Q: What does DFT (r2SCAN) give for LaO4Sb (C2/c)?
A: The gap slope with pressure is 27.6 meV/GPa, the calculated gap slope with log volume is -3.65 eV, the calculated least direct gap slope with log volume is -3.55 eV and the hydrostatic bulk modulus is 132 GPa.

Q: What does r2SCAN+rVV10 give for Ga2AlTe3 (C2/m)?
A: The gap slope with pressure is -95.2 meV/GPa, the calculated gap slope with log volume is 1.80 eV, the calculated least direct gap slope with log volume is 1.10 eV and the hydrostatic bulk modulus is 18.9 GPa.

Q: What does DFT (r2SCAN) give for N2O6Zn (Pa-3)?
A: The gap slope with pressure is -11.7 meV/GPa, the calculated gap slope with log volume is 0.58 eV, the calculated least direct gap slope with log volume is 0.47 eV and the hydrostatic bulk modulus is 49.8 GPa.

Task: estimate the DFT (r2SCAN) result for Be2HP (Pm).
Answer: gap slope with pressure -38.5 meV/GPa, calculated gap slope with log volume 2.84 eV, calculated least direct gap slope with log volume 3.37 eV and hydrostatic bulk modulus 74.0 GPa

Task: estimate the DFT (r2SCAN) result for Mg2MnS6Sc2 (C2/m).
Answer: gap slope with pressure -42.9 meV/GPa, calculated gap slope with log volume 2.85 eV, calculated least direct gap slope with log volume 3.08 eV, log moment slope with log volume 0.06 and hydrostatic bulk modulus 66.6 GPa

Task: estimate the r2SCAN+rVV10 result for Zn2P2S6 (P-1).
Answer: gap slope with pressure -89.5 meV/GPa, calculated gap slope with log volume 1.94 eV, calculated least direct gap slope with log volume 2.01 eV and hydrostatic bulk modulus 21.7 GPa

Task: estimate the r2SCAN+rVV10 result for GaSe2Te (P1).
Answer: gap slope with pressure -76.8 meV/GPa, calculated gap slope with log volume 1.56 eV, calculated least direct gap slope with log volume 1.48 eV and hydrostatic bulk modulus 20.3 GPa

Q: What does DFT (r2SCAN) give for Ba2NNbO3 (Immm)?
A: The gap slope with pressure is -8.8 meV/GPa, the calculated gap slope with log volume is 1.05 eV, the calculated least direct gap slope with log volume is 1.05 eV and the hydrostatic bulk modulus is 119 GPa.

Q: What does DFT (r2SCAN) give for Ga2O4Sr (Ama2)?
A: The gap slope with pressure is 18.9 meV/GPa, the calculated gap slope with log volume is -1.58 eV, the calculated least direct gap slope with log volume is -1.58 eV and the hydrostatic bulk modulus is 83.9 GPa.

Task: estimate the DFT (r2SCAN) result for CaS4SiSr (P21/m).
Answer: gap slope with pressure -51.6 meV/GPa, calculated gap slope with log volume 2.09 eV and hydrostatic bulk modulus 40.5 GPa

Q: What does r2SCAN+U give for FeO11V3Zn2 (P-1)?
A: The gap slope with pressure is -8.2 meV/GPa, the calculated gap slope with log volume is 1.08 eV, the calculated least direct gap slope with log volume is 1.29 eV, the log moment slope with log volume is 0.04 and the hydrostatic bulk modulus is 132 GPa.

Q: What does DFT (r2SCAN) give for Na5O10P3 (C2/c)?
A: The gap slope with pressure is 107 meV/GPa, the calculated gap slope with log volume is -4.49 eV, the calculated least direct gap slope with log volume is -4.64 eV and the hydrostatic bulk modulus is 42.0 GPa.

Task: estimate the r2SCAN+rVV10 result for C2H5Li2NO6S (Pna21).
Answer: gap slope with pressure -3.4 meV/GPa, calculated gap slope with log volume 0.12 eV, calculated least direct gap slope with log volume 0.00 eV and hydrostatic bulk modulus 36.4 GPa

Task: estimate the DFT (r2SCAN) result for As3Ba5ClO12 apatite.
Answer: gap slope with pressure 67.9 meV/GPa, calculated gap slope with log volume -4.04 eV, calculated least direct gap slope with log volume -3.96 eV and hydrostatic bulk modulus 59.5 GPa

Task: estimate the r2SCAN+rVV10 result for F16Sn6Ti (C2/c).
Answer: gap slope with pressure -167 meV/GPa, calculated gap slope with log volume 3.84 eV, calculated least direct gap slope with log volume 3.84 eV and hydrostatic bulk modulus 23.0 GPa

Task: estimate the r2SCAN+rVV10 result for C6H6I2N2O (P-1).
Answer: gap slope with pressure -38.9 meV/GPa, calculated gap slope with log volume 0.48 eV, calculated least direct gap slope with log volume 0.68 eV and hydrostatic bulk modulus 12.4 GPa

Task: estimate the DFT (r2SCAN) result for Mg2HfS4 (P4122).
Answer: gap slope with pressure -18.1 meV/GPa, calculated gap slope with log volume 1.31 eV, calculated least direct gap slope with log volume 1.31 eV and hydrostatic bulk modulus 72.6 GPa

Q: What does r2SCAN+rVV10 give for C10H10Br2CdN2 (Pnnm)?
A: The gap slope with pressure is -101 meV/GPa, the calculated gap slope with log volume is 1.38 eV, the calculated least direct gap slope with log volume is -0.19 eV and the hydrostatic bulk modulus is 13.7 GPa.

Q: What does DFT (r2SCAN) give for post-perovskite GeMgO3?
A: The gap slope with pressure is 51.1 meV/GPa, the calculated gap slope with log volume is -9.64 eV, the calculated least direct gap slope with log volume is -9.78 eV and the hydrostatic bulk modulus is 189 GPa.
Experimentally, GeMgO3 (ilmenite, R-3) has a bulk modulus of 195 GPa (powder, isothermal, diamond anvil cell XRD).

Q: What does DFT (r2SCAN) give for YAg2BiSe4 (P2/m)?
A: The gap slope with pressure is -26.8 meV/GPa, the calculated gap slope with log volume is 1.62 eV, the calculated least direct gap slope with log volume is 0.13 eV and the hydrostatic bulk modulus is 60.2 GPa.

Task: estimate the r2SCAN+U result for CoGaO5Sr2 (Cmc21).
Answer: gap slope with pressure -3.0 meV/GPa, calculated gap slope with log volume 0.31 eV, calculated least direct gap slope with log volume 0.44 eV, log moment slope with log volume 0.02 and hydrostatic bulk modulus 105 GPa

Q: What does r2SCAN+U give for NaCoF3 (Cmcm)?
A: The gap slope with pressure is -11.8 meV/GPa, the calculated gap slope with log volume is 0.83 eV, the calculated least direct gap slope with log volume is 0.77 eV, the log moment slope with log volume is 0.01 and the hydrostatic bulk modulus is 70.2 GPa.

Task: estimate the r2SCAN+rVV10 result for C8H7ClFNO (Cc).
Answer: gap slope with pressure -77.7 meV/GPa, calculated gap slope with log volume 1.01 eV, calculated least direct gap slope with log volume 0.72 eV and hydrostatic bulk modulus 13.1 GPa

Task: estimate the r2SCAN+rVV10 result for Mg4TeSe3 (R3m).
Answer: gap slope with pressure 54.4 meV/GPa, calculated gap slope with log volume -2.55 eV, calculated least direct gap slope with log volume -2.55 eV and hydrostatic bulk modulus 46.9 GPa

Q: What does DFT (r2SCAN) give for CaNb2S4 (Pbcm)?
A: The gap slope with pressure is 4.4 meV/GPa, the calculated gap slope with log volume is -0.38 eV, the calculated least direct gap slope with log volume is -0.48 eV and the hydrostatic bulk modulus is 86.4 GPa.

Q: What does r2SCAN+U give for GeO5SrV (C2/c)?
A: The gap slope with pressure is -14.1 meV/GPa, the calculated gap slope with log volume is 1.81 eV, the calculated least direct gap slope with log volume is 1.79 eV, the log moment slope with log volume is 0.38 and the hydrostatic bulk modulus is 128 GPa.

Q: What does r2SCAN+rVV10 give for Ca6S5 (C2/m)?
A: The gap slope with pressure is -19.8 meV/GPa, the calculated gap slope with log volume is 1.06 eV, the calculated least direct gap slope with log volume is 1.15 eV and the hydrostatic bulk modulus is 53.6 GPa.

Q: What does DFT (r2SCAN) give for Sr2BiIn3O8 (R3m)?
A: The gap slope with pressure is 33.0 meV/GPa, the calculated gap slope with log volume is -3.23 eV, the calculated least direct gap slope with log volume is -3.37 eV and the hydrostatic bulk modulus is 97.8 GPa.

Q: What does r2SCAN+U give for Fe3Ni2O24P6W (R3)?
A: The gap slope with pressure is 16.7 meV/GPa, the calculated gap slope with log volume is -2.39 eV, the calculated least direct gap slope with log volume is -2.52 eV, the log moment slope with log volume is 0.04 and the hydrostatic bulk modulus is 143 GPa.

Q: What does DFT (r2SCAN) give for BaBi6O20P4 (P-1)?
A: The gap slope with pressure is 64.5 meV/GPa, the calculated gap slope with log volume is -4.03 eV and the hydrostatic bulk modulus is 62.6 GPa.

Task: estimate the DFT (r2SCAN) result for NOTa (C2/m).
Answer: gap slope with pressure 7.4 meV/GPa, calculated gap slope with log volume -1.78 eV and hydrostatic bulk modulus 240 GPa

Q: What does r2SCAN+U give for MgMn2O8V2 (Amm2)?
A: The gap slope with pressure is -54.0 meV/GPa, the calculated gap slope with log volume is 5.52 eV, the calculated least direct gap slope with log volume is 4.75 eV, the log moment slope with log volume is 0.10 and the hydrostatic bulk modulus is 102 GPa.